Computed values

HF adsorbate on bixbyite Y2O3(111) bearing 9.3 F per nm² from fluorination, not dissociated, surface concentration 0.52E14 cm-2 by r²SCAN+rVV10 (remark: one of several forms of this termination; at best metastable, as a reacted form is lower in r2SCAN+rVV10) => shortest bond from adsorbate F to surface Y 2.40 Å, shortest hydrogen bond (F-H···F, from the adsorbate's H to the acceptor) 1.37 Å, largest change in F-H bond length on adsorption 0.072 Å